First-principles data

At the r2SCAN level, the (110) cubic intermetallic Sr$_{21}$In$_8$Pb$_7$ surface (Fm-3m) (top layer Sr, then 2 Pb, 2 Sr and 4 Sr) shows a surface energy of 0.6 J/m².
According to r2SCAN, the (110) surface of KGdW2O8 (C2/c) (ending in 3 O over W2O2) has a surface energy of 0.5 J/m².
According to r2SCAN, the (011) orthorhombic Sc$_3$Se$_2$S surface (Immm) (top layer a half layer of Sc, then Se) has a surface energy of 1.0 J/m².
According to r2SCAN+rVV10, the (010) orthorhombic Sr$_2$GeSe$_2$S$_2$ surface (Ama2) (top layer S, then 2 Se, Ge, Sr, S and 2 Sr) has a surface energy of 0.9 J/m².
According to r2SCAN, the (010) surface of AgSCN (C2/c) (ending in S over C) has a surface energy of 0.1 J/m².
At the r2SCAN+U level, the (001) triclinic CaCrP$_2$O$_7$ surface (P-1) (top layer CaO, then O) shows a surface energy of 0.4 J/m².
At the r2SCAN level, the (11-20) rhombohedral ordered In$_{1.5}$Ga$_{0.5}$O$_3$ surface (R-3) (top layer In, then O) shows a surface energy of 1.7 J/m².
According to r2SCAN, the (101) tetragonal lanthanum magnesium oxide La$_2$MgO$_4$ surface (I4/mmm) (top layer a half layer of MgO, then O) has a surface energy of 0.9 J/m².